DFT results

## Co2FeSi [Fm-3m], (110) surface, 3.9 Å film
GGA-PBEsol results
surface energy γ: 2.29 J/m^2

## galena (PbS) [Fm-3m, cubic], (110) facet, d_slab = 10.6 Å
PET-OMat-S (machine-learned potential) results
surface energy γ: 0.47 J/m^2

## Hf4ZrN5 [Immm], (010) surface, 4.5 Å film
GGA-PBE results
surface energy γ: 1.46 J/m^2

## MgPb (110) [P4/mmm, tetragonal], d_slab = 7.8 Å
GGA-PBE results
surface energy γ: 0.42 J/m^2

## L12 LaSn3 (111), d_slab = 5.5 Å
SevenNet-l3i5 (machine-learned potential) results
surface energy γ: 0.35 J/m^2

## PbGe (110) [F-43m, cubic], d_slab = 6.8 Å
GGA-PBE results
surface energy γ: 0.45 J/m^2

## NiPt (11-20) [P-6m2, hexagonal], d_slab = 8.0 Å
GGA-PBEsol results
surface energy γ: 2.28 J/m^2

## TaSnS2 [P63/mmc], (11-20) surface, 8.2 Å film
GGA-PBEsol results
surface energy γ: 1.26 J/m^2

## Ge2STe (010) [Cm, monoclinic], d_slab = 8.1 Å
GGA-PBEsol results
remark: doubtful: it includes the strain energy of another functional's geometry
surface energy γ: 0.34 J/m^2

## PbSiGe2 [P3m1], (11-20) surface, 6.3 Å film
GGA-PBE results
surface energy γ: 0.63 J/m^2

## ScInN2 (010) [C2/m, monoclinic], d_slab = 8.0 Å
RPBE results
remark: doubtful: it includes the strain energy of another functional's geometry
surface energy γ: 1.81 J/m^2

## PtSn4 (110) [Ccce, orthorhombic], d_slab = 8.4 Å
r2SCAN+rVV10 results
remark: doubtful: it includes the strain energy of another functional's geometry
surface energy γ: 0.78 J/m^2

## InAlNSb [P3m1], (11-20) surface, 7.7 Å film
r²SCAN results
surface energy γ: 0.17 J/m^2

## In (110) [I4/mmm, tetragonal], d_slab = 4.9 Å
r²SCAN results
surface energy γ: 0.46 J/m^2
measured: In (I4/mmm): mean surface energy 0.63 J/m² (generally measured just below the melting point)

## TiTaCo2Si2 [Pmn21], (100) surface, 5.5 Å film
GGA-PBE results
remark: doubtful: it includes the strain energy of another functional's geometry
surface energy γ: 2.72 J/m^2

## Cu3Zn (110) [Pmmm, orthorhombic], d_slab = 4.2 Å
GGA-PBEsol results
surface energy γ: 1.37 J/m^2